α-cristobalite SiO2(101) with 4.9 single silanols per nm², reaction O-H* + SiMe3(OMe) + MeNH2 → O-SiMe3* + MeOH + MeNH2 (first ligand exchange), 1.63 nm² cell / r2SCAN+rVV10 / new Si-O bond length in the product 1.66 Å